Relaxed structures from a DFT study of the reaction O-BCl2* + N2H4 → O-BCl(NHNH2)* + HCl (co-reactant's ligand exchange; following O-H* + BCl3 → O-BCl2* + HCl; the grafted B is bonded to one O of the surface) on α-cristobalite SiO2(101) with 4.9 single silanols per nm²

They can include metastable forms, forms that only their symmetry keeps from distorting, and reference structures, such as a clean host or a free molecule. Many lattices were held, and may come from another functional. Learned potentials proposed many of the starting structures, and made any amorphous part.

A slab (1 B, 1 Cl, 18 H, 2 N, 64 O and 32 Si atoms), relaxed in r2SCAN+rVV10 with the first 40 atoms held:
118
Lattice="12.8567 0 0 -2.0524 12.6918 0 0 0 25" pbc="T T F"
H 7.08 2.814 6
H 3.353 5.987 6
H -0.375 9.16 6
H 8.755 12.333 6
H 1.73 0.184 6.474
H 10.859 3.357 6.474
H 7.132 6.53 6.474
H 3.405 9.703 6.474
O 5.86 1.102 7.332
O 2.133 4.275 7.332
O 11.262 7.448 7.332
O 7.535 10.621 7.332
Si 6.589 2.542 7.355
Si 2.862 5.715 7.355
Si -0.866 8.888 7.355
Si 8.264 12.061 7.355
Si 2.254 0.295 7.843
O 9.267 0.518 7.774
Si 11.383 3.467 7.843
O 5.539 3.691 7.774
Si 7.656 6.64 7.843
O 1.812 6.864 7.774
Si 3.929 9.813 7.843
O 10.941 10.037 7.774
O 0 2.816 7.898
O 9.129 5.989 7.898
O 5.402 9.162 7.898
O 1.675 12.335 7.898
Si 5.232 0.017 8.345
O 2.383 1.84 8.29
Si 1.505 3.19 8.345
O 11.512 5.013 8.29
Si 10.634 6.363 8.345
O 7.785 8.186 8.29
Si 6.907 9.536 8.345
O 4.058 11.358 8.29
O 7.806 2.577 8.414
O 4.078 5.75 8.414
O 0.351 8.923 8.414
O 9.481 12.096 8.414
Si 1.65 8.065 8.847
Si 9.108 1.72 8.854
O 10.409 2.677 8.863
Si 5.379 4.893 8.855
O 6.681 5.849 8.865
O 2.953 9.021 8.868
Si 10.779 11.238 8.853
O -0.772 12.19 8.866
O 5.224 0.623 9.846
O 1.525 3.853 9.81
O 10.668 7.016 9.818
O 6.932 10.18 9.822
O 1.447 7.464 10.334
O 10.569 10.662 10.348
O 8.936 1.154 10.356
O 5.191 4.332 10.36
O 0.122 2.159 11.234
O 9.199 5.354 11.213
O 5.439 8.543 11.227
Si 4.599 0.433 11.323
Si 0.866 3.598 11.254
Si 9.985 6.769 11.252
Si 6.25 9.95 11.261
O 1.718 11.729 11.37
O -0.177 4.789 11.586
O 8.965 7.975 11.579
O 5.251 11.171 11.59
O 3.609 1.667 11.654
Si 9.418 1.381 11.89
Si 5.673 4.558 11.892
Si 1.921 7.682 11.862
Si 11.046 10.858 11.884
O 10.894 0.781 12.14
O 7.144 3.947 12.136
O 3.395 7.079 12.119
O -0.346 10.212 12.101
O 2.044 9.252 12.221
O 9.529 2.951 12.259
O 5.796 6.132 12.253
O -1.664 12.421 12.266
O 5.781 0.443 12.424
Si 12.448 1.13 12.381
O 2.038 3.671 12.36
Si 8.691 4.324 12.366
O 11.14 6.784 12.387
Si 4.935 7.491 12.355
O 7.403 9.941 12.394
Si 1.187 10.606 12.402
Si -0.402 5.908 12.737
Si 8.725 9.078 12.745
O 8.367 0.604 12.834
Si 3.345 2.811 12.775
O 0.871 6.912 12.828
O 9.992 10.082 12.838
Si 5.06 12.276 12.77
O 4.624 3.799 12.859
O -0.159 1.824 13.833
O 8.92 5.037 13.817
O 5.104 8.19 13.823
O 1.359 11.173 13.905
H 0.757 1.811 14.154
O 2.906 2.177 14.199
H 9.818 4.969 14.175
O -0.747 5.194 14.158
H 5.993 8.156 14.206
O 8.383 8.33 14.15
H 4.967 10.591 14.246
O 4.851 11.546 14.198
H -0.358 4.328 14.333
H 8.712 7.429 14.266
H 3.451 1.522 14.666
H 2.898 8.408 14.719
H 1.267 8.487 14.957
B 1.926 11.114 15.132
N 2.171 8.617 15.4
N 2.306 9.965 15.819
Cl 2.134 12.657 16.041
H 2.635 10.029 16.77

A slab (1 B, 1 Cl, 18 H, 2 N, 64 O and 32 Si atoms), relaxed in r2SCAN+rVV10 with the first 40 atoms held:
118
Lattice="12.8567 0 0 -2.0524 12.6918 0 0 0 25" pbc="T T F"
H 7.08 2.814 6
H 3.353 5.987 6
H -0.375 9.16 6
H 8.755 12.333 6
H 1.73 0.184 6.474
H 10.859 3.357 6.474
H 7.132 6.53 6.474
H 3.405 9.703 6.474
O 5.86 1.102 7.332
O 2.133 4.275 7.332
O 11.262 7.448 7.332
O 7.535 10.621 7.332
Si 6.589 2.542 7.355
Si 2.862 5.715 7.355
Si -0.866 8.888 7.355
Si 8.264 12.061 7.355
Si 2.254 0.294 7.843
O 9.266 0.518 7.774
Si 11.383 3.467 7.843
O 5.539 3.691 7.774
Si 7.656 6.64 7.843
O 1.812 6.864 7.774
Si 3.929 9.813 7.843
O 10.942 10.037 7.774
O 0 2.816 7.898
O 9.129 5.989 7.898
O 5.402 9.162 7.898
O 1.675 12.335 7.898
Si 5.232 0.017 8.345
O 2.383 1.84 8.29
Si 1.505 3.19 8.345
O 11.512 5.013 8.29
Si 10.634 6.363 8.345
O 7.785 8.186 8.29
Si 6.907 9.536 8.345
O 4.058 11.358 8.29
O 7.806 2.577 8.414
O 4.078 5.75 8.414
O 0.351 8.923 8.414
O 9.48 12.096 8.414
Si 10.774 11.238 8.848
Si 9.109 1.72 8.853
O 10.408 2.678 8.866
Si 5.379 4.892 8.856
O 6.681 5.848 8.865
Si 1.651 8.065 8.854
O 2.954 9.022 8.868
O -0.773 12.186 8.869
O 5.252 0.641 9.835
O 1.53 3.831 9.823
O 10.665 7.008 9.822
O 6.926 10.181 9.823
O 10.516 10.656 10.332
O 8.943 1.141 10.352
O 5.193 4.328 10.36
O 1.46 7.495 10.355
O 0.113 2.134 11.239
O 9.205 5.33 11.216
O 5.483 8.497 11.226
Si 4.596 0.407 11.291
Si 0.873 3.566 11.268
Si 9.99 6.747 11.258
Si 6.263 9.917 11.265
O 1.738 11.689 11.261
O 3.594 1.624 11.63
O -0.166 4.759 11.605
O 8.964 7.946 11.596
O 5.239 11.113 11.625
Si 9.423 1.36 11.886
Si 5.667 4.53 11.899
Si 1.927 7.692 11.895
Si 11.036 10.833 11.852
O -0.352 10.178 11.982
O 7.144 3.924 12.139
O 3.406 7.098 12.139
O 10.893 0.753 12.156
O 9.529 2.926 12.261
O 5.78 6.095 12.291
O 2.031 9.259 12.287
Si 1.16 10.614 12.32
O -1.659 12.388 12.253
O 5.769 0.405 12.408
Si 12.452 1.097 12.383
O 2.033 3.604 12.392
Si 8.692 4.302 12.367
O 11.146 6.758 12.39
Si 4.952 7.477 12.378
O 7.426 9.937 12.389
Si -0.391 5.891 12.744
Si 8.737 9.063 12.748
O 8.359 0.583 12.822
Si 3.35 2.742 12.787
O 0.884 6.883 12.829
O 10.015 10.053 12.837
Si 5.054 12.256 12.759
O 4.628 3.74 12.852
O -0.137 1.764 13.845
O 8.928 4.998 13.825
O 5.165 8.197 13.828
O 1.285 11.337 13.771
H 0.787 1.748 14.143
O 2.987 2.061 14.203
H 9.839 4.955 14.154
O -0.749 5.18 14.167
H 6.074 8.181 14.165
O 8.379 8.338 14.162
O 4.856 11.582 14.229
H 8.742 7.457 14.311
H 4.88 10.618 14.274
H -0.33 4.332 14.355
H 3.591 1.384 14.625
B 1.411 10.95 15.06
H 5.547 0.21 15.371
Cl 0.885 9.337 15.601
N 4.58 0.365 15.662
N 1.96 11.804 16.024
H 4.581 0.96 16.483
H 2.213 11.45 16.935

A slab (1 B, 1 Cl, 18 H, 2 N, 64 O and 32 Si atoms), relaxed in r2SCAN+rVV10 with the first 40 atoms held:
118
Lattice="12.8567 0 0 -2.0524 12.6918 0 0 0 25" pbc="T T F"
H 7.08 2.814 6
H 3.353 5.987 6
H -0.375 9.16 6
H 8.755 12.333 6
H 1.73 0.184 6.474
H 10.859 3.357 6.474
H 7.132 6.53 6.474
H 3.405 9.703 6.474
O 5.86 1.102 7.332
O 2.133 4.275 7.332
O 11.262 7.448 7.332
O 7.535 10.621 7.332
Si 6.589 2.542 7.355
Si 2.862 5.715 7.355
Si -0.866 8.888 7.355
Si 8.264 12.061 7.355
Si 2.254 0.295 7.843
O 9.267 0.518 7.774
Si 11.383 3.467 7.843
O 5.539 3.691 7.774
Si 7.656 6.64 7.843
O 1.812 6.864 7.774
Si 3.929 9.813 7.843
O 10.941 10.037 7.774
O 0 2.816 7.898
O 9.129 5.989 7.898
O 5.402 9.162 7.898
O 1.675 12.335 7.898
Si 5.232 0.017 8.345
O 2.383 1.84 8.29
Si 1.505 3.19 8.345
O 11.512 5.013 8.29
Si 10.634 6.363 8.345
O 7.785 8.186 8.29
Si 6.907 9.536 8.345
O 4.058 11.358 8.29
O 7.806 2.577 8.414
O 4.078 5.75 8.414
O 0.351 8.923 8.414
O 9.481 12.096 8.414
Si 9.108 1.72 8.848
Si 1.646 8.063 8.846
Si 10.778 11.24 8.845
O 10.41 2.676 8.865
Si 5.38 4.895 8.851
O 6.682 5.849 8.866
O 2.952 9.017 8.87
O -0.771 12.19 8.868
O 5.257 0.624 9.845
O 1.557 3.828 9.827
O 10.658 7.016 9.819
O 6.93 10.152 9.839
O 8.93 1.134 10.342
O 1.406 7.456 10.323
O 10.551 10.671 10.338
O 5.199 4.325 10.353
O 0.176 2.09 11.211
O 9.271 5.322 11.247
Si 4.657 0.374 11.321
Si 0.914 3.53 11.271
Si 10.034 6.75 11.281
O 5.503 8.504 11.299
Si 6.314 9.906 11.31
O 1.835 11.641 11.332
O -0.135 4.698 11.638
O 3.632 1.573 11.676
O 9.011 7.938 11.661
O 5.315 11.123 11.674
Si 1.959 7.599 11.834
Si -1.739 10.828 11.842
Si 9.472 1.343 11.853
Si 5.733 4.524 11.87
O 3.436 6.963 11.945
O -0.275 10.152 11.939
O 10.941 0.698 12.045
O 7.198 3.883 12.063
O 9.602 2.905 12.23
O 2.105 9.159 12.243
Si 12.48 1.062 12.34
O 5.849 6.083 12.281
Si 1.245 10.52 12.331
O -1.575 12.381 12.275
O 5.834 0.407 12.429
O 2.069 3.536 12.407
Si 8.738 4.266 12.361
O 11.231 6.758 12.366
Si 4.935 7.413 12.359
O 7.494 9.91 12.416
O 8.45 0.574 12.837
Si 3.427 2.744 12.776
O 4.695 3.738 12.835
Si -0.348 5.854 12.757
O 0.957 6.81 12.828
Si 8.831 9.076 12.806
O 10.103 10.077 12.843
Si 5.123 12.273 12.802
O -0.232 1.758 13.811
O 8.869 4.908 13.844
O 1.315 11.118 13.832
O 5.042 7.986 13.871
H 0.647 1.772 14.208
H 9.762 5.05 14.188
O -0.719 5.173 14.186
H 4.354 8.583 14.194
O 3.143 2.112 14.256
H -0.412 4.272 14.34
O 8.722 8.452 14.292
O 4.863 11.647 14.274
H 8.074 7.757 14.441
H 5.607 11.246 14.73
H 3.906 1.931 14.812
H 2.126 0.298 15.149
B 1.379 10.714 15.125
H -1.153 11.93 15.341
Cl 2.474 9.392 15.643
N -0.357 12.353 15.814
N 0.591 11.327 16.093
H 0.655 11.114 17.074
